- Cs2Ca2Br3Cl3 in #164, 2 + 2 superlattice: PET-OMAD-S+D3(BJ) (machine-learned potential) ΔH_f -2.3 eV per atom
- HgZnSeTe in R3m: DFT (PBEsol) ΔH_f -0.3 eV per atom
- AlInGa2Sb4 in P-4m2, 2 + 2 superlattice: revPBE+D3(BJ) (remark: doubtful: it includes the strain energy of another functional's geometry) ΔH_f 0.0 eV per atom
- Sc2In2AlGaN6 in Cm, 2 + 2 superlattice: PET-OMat-S (machine-learned potential) ΔH_f -0.9 eV per atom
- HgMgSeTe in Pmm2: PET-OMAD-S (machine-learned potential) ΔH_f -0.6 eV per atom
- MoSSe, 2D sheet: DFT (r2SCAN) (remark: doubtful: it includes the strain energy of another functional's geometry) ΔH_f -0.9 eV per atom
- antiperovskite ZnCCo3: SevenNet-0 (machine-learned potential) ΔH_f -0.1 eV per atom
- MnFeCo in #107: rVV10 (remark: doubtful: the cells may be in different spin or electronic states, so their differences needn't come from the stated change) ΔH_f 0.0 eV per atom